Calculated properties

According to DFT (r2SCAN), Ag1 Cr2 Se4 [#227] has a pressure shift rate of the highest-frequency vibrational mode of 6.8 cm-1/GPa, a Grüneisen parameter of the highest-frequency mode of 1.85, a minimum Grüneisen coefficient of vibrational modes with wavenumbers of at least 50 cm-1 of -0.2 and a modulus of volume elasticity of 72 GPa.
At the DFT (r2SCAN) level, Be5 Hf1 [#191] shows a pressure shift rate of the highest-frequency vibrational mode of 7.3 cm-1/GPa, a Grüneisen parameter of the highest-frequency mode of 1.34, a minimum Grüneisen coefficient of vibrational modes with wavenumbers of at least 50 cm-1 of 1.04 and a modulus of volume elasticity of 134 GPa.
At the DFT (r2SCAN) level, Sr3BiO6 [R-3] shows a pressure shift rate of the highest-frequency vibrational mode of 7.6 cm-1/GPa, a Grüneisen parameter of the highest-frequency mode of 1.12, a minimum Grüneisen coefficient of vibrational modes with wavenumbers of at least 50 cm-1 of -0.8 and a modulus of volume elasticity of 84 GPa.
According to r²SCAN+rVV10, orthorhombic lead(II) bromide has a pressure shift rate of the highest-frequency vibrational mode of 2.0 cm-1/GPa, a Grüneisen parameter of the highest-frequency mode of 0.40, a minimum Grüneisen coefficient of vibrational modes with wavenumbers of at least 50 cm-1 of 0.2 and a modulus of volume elasticity of 26 GPa.
According to DFT (r2SCAN), Mg2SnGeN4 [Pmn21] has a pressure shift rate of the highest-frequency vibrational mode of 5.6 cm-1/GPa, a Grüneisen parameter of the highest-frequency mode of 1.13, a minimum Grüneisen coefficient of vibrational modes with wavenumbers of at least 50 cm-1 of -0.7 and a modulus of volume elasticity of 148 GPa.
At the DFT (r2SCAN) level, C1 Ga1 Sc3 [#221] shows a pressure shift rate of the highest-frequency vibrational mode of 6.8 cm-1/GPa, a Grüneisen parameter of the highest-frequency mode of 1.49, a minimum Grüneisen coefficient of vibrational modes with wavenumbers of at least 50 cm-1 of 0.51 and a modulus of volume elasticity of 107 GPa.
At the DFT (r2SCAN) level, S2 Sc3 Te2 [#12] shows a pressure shift rate of the highest-frequency vibrational mode of 6.8 cm-1/GPa, a Grüneisen parameter of the highest-frequency mode of 1.37, a minimum Grüneisen coefficient of vibrational modes with wavenumbers of at least 50 cm-1 of 0.5 and a modulus of volume elasticity of 60 GPa.
At the DFT (r2SCAN) level, F11 La1 Zr2 [#72] shows a pressure shift rate of the highest-frequency vibrational mode of 8.4 cm-1/GPa, a Grüneisen parameter of the highest-frequency mode of 1.07, a minimum Grüneisen coefficient of vibrational modes with wavenumbers of at least 50 cm-1 of -8.5 and a modulus of volume elasticity of 81 GPa.